Computed values

r2SCAN+rVV10 gives the reaction Ca-O + H2 → Ca-H + H-O of one molecule with one Ca-O bond in amorphous CaMgSi2O6 (at one 2.24 Å bond picked for a low transition state, with the attacked Ca bonded to 5 O, and the leaving O to 1 Si, 1 Mg and 1 Ca at angles of 99° and 107° to the bond, with the molecule beside it, before it reacts) (remark: a learned potential made the glass; other bonds change too) a net charge on the attacked Ca by Bader partitioning of 1.61 e, a Bader effective charge of the departing O atom of -1.60 e, a Bader charge of the molecule's attacking hydrogen of -0.07 e and a Bader charge on the transferred H atom of 0.05 e.